Calculations on the (100) surface plane of Ca4BiTe2Br (space group I4/mmm) (slab thickness = 15.7 Å) with GAM yield an ionization potential (IP) of 3.88 eV.
With HSE06@PBE, we obtain for the (100) surface plane of orthorhombic sodium fluoborate (slab thickness = 6.8 Å) an ionization potential (IP) of 11.24 eV.
With r²SCAN, we obtain for the (11-20) surface plane of CsMnBiCl6 (space group P312) (slab thickness = 6.8 Å) an ionization potential (IP) of 6.89 eV.
With GGA-PBEsol, we obtain for the (001) surface of BiAlO3 (space group Pcca) (19.6 Å film) an ionization potential (IP) of 5.89 eV.